DFT results

With r2SCAN, we obtain for body-centered cubic Au a DOS within ~0.4 eV of E_F of 0.261 states/eV per atom. With HSE06, we obtain for Co5Cu(11-20) in P-6m2 (4.9 Å thick film) (remark: doubtful: it includes the strain energy of another functional's geometry) a surface energy per unit area of 1.6 J m⁻². With r2SCAN, we obtain for Mg3PdGa2Al3 in P31m a DOS within ~0.4 eV of E_F of 0.337 states/eV per atom. With PBEsol, we obtain for RbMnVCl6(11-20) in P312 (9.5 Å thick film) (remark: doubtful: the cells may differ in a second way, such as a distortion that only some of them made, so their differences needn't come from the stated change) a surface energy per unit area of 0.2 J m⁻². Calculations on the (110) surface of Ni3AuZn2 in P4/mmm (4.0 Å film) with PBEsol yield an E_vac − E_F of 4.8 eV. With BLYP, we obtain for I substituting for Se (site 3 of 4) in a sheet of PtSSe (1 in 12) (remark: doubtful: it includes the strain energy of another functional's geometry) an energy of substitution of 1.2 eV. With TASK, we obtain for La2PdIn2(010) in C2/m (6.0 Å thick film) an E_vac − E_F of 2.5 eV. With SevenNet-0 (machine-learned potential), we obtain for SrMgZnF6 in P312 a v_t (polycrystal) of 2.697 km/s and a Debye temperature from elastic wave velocities of 369.3 K. Calculations on a thin (100)-oriented layer of K2CaBr4 (roughly 12 angstroms thick, using the ordered phase's crystallographic axes) with HISS+SOC yield an EA of 1.4 eV. Calculations on the (010) surface of FrNa2Bi in Pmmn (7.6 Å film) with PBEsol yield an ionisation energy of 2.8 eV. With HSE06, we obtain for CrAl3 in I4/mmm a DOS within ~0.4 eV of E_F of 0.217 states/eV per atom and a maximum local spin moment of 3.464 μ_B. Calculations on rock-salt InP with HSE06 yield a DOS within ~0.4 eV of E_F of 0.392 states/eV per atom. With PET-OMAD-S (machine-learned potential), we obtain for Mo substituting for Nb (site 4 of 4) in Ta2Nb4C3 in Cm (1 in 12) an energy of substitution of 0.5 eV. Calculations on a neutral vacant Fe site in Sr2RuFeO6 in C2/m (40-site supercell) with PBEsol+DMFT yield a largest persistent d-electron local moment in the paramagnet of 4.307 μ_B and a maximum short-time (τ = 0) d-shell moment of 4.394 μ_B. With r2SCAN, we obtain for an As atom occupying a C lattice site in YAlCO in R-3m (1 out of 8) (remark: doubtful) an energy of substitution of -0.5 eV. Calculations on HfSn2GeO8 in Cm with HSE06 yield a unit cell dimension a of 14.68 Å, a cell length b of 3.122 Å and a unit cell dimension c of 10.38 Å.